DFT results

Calculations on a sheet of 1T-PdSe2 (space group P-3m1) (3 layers) with r2SCAN+rVV10 yield an electronic DOS in a window of about ±0.2 eV centered on the Fermi energy of 0.387 states/eV per atom. With r2SCAN+SOC, we obtain for a neutral hydrogen interstitial in monoclinic Ir2Ga (space group #10) (24-site supercell, μ_Ga at the Ga-rich limit) (remark: doubtful: it includes the strain energy of another functional's geometry) a formation energy of 0.72 eV.